Calculated properties

| formula | symmetry | case | functional | result | measured |
|---|---|---|---|---|---|
| AlCo2Si2 | P-3m1 | - | SCAN+rVV10 | electronic density of states near the Fermi level (within about 0.4 eV) 0.322 states/eV per atom | - |
| Ag5MgSr | I-4m2 | - | GGA-PBEsol | bulk modulus B_0 72 GPa | - |
| Cu6O8Sn | Fm-3m | neutral O interstitial, 30-atom cell, chemical potentials of the pure elements | SevenNet-l3i5 (machine-learned potential) | formation energy E_f 0.73 eV | - |
| Ag2LaPd5 | C2/m | Au-for-Pd substitution (next to 4 Ag, 2 La and 6 Pd), site fraction 1/20 | r²SCAN | electronic density of states near the Fermi level (within about 0.4 eV) 0.233 states/eV per atom | - |
| MoV4Zr | F-43m | - | r²SCAN | electronic density of states near the Fermi level (within about 0.4 eV) 1.280 states/eV per atom | - |
| α-Li3Sb | - | Hg-for-Li substitution (9-fold site), 16.7% Hg-doped | GGA-PBEsol | calculated width of the largest electronic gap close to E_F 0.418 eV; calculated E_LUMO − E_HOMO 0.000 eV | undoped Li3Sb (α, Na3As type, P63/mmc): band gap 1.0 eV (thermal gap, approximate) |
| AlInO8V2 | C2/m | - | DD-r2SCANH | calculated energy band gap 5.64 eV | - |
| BMg2Ni3 | R-3m | neutral B antisite on the Ni site, 24 atoms/cell | r²SCAN | electronic density of states near the Fermi level (within about 0.4 eV) 0.390 states/eV per atom | - |